Calculated properties

With hybrid DFT (HSE06), we obtain for K3VO4 [No. 198] a computed bandgap energy of 5.74 eV.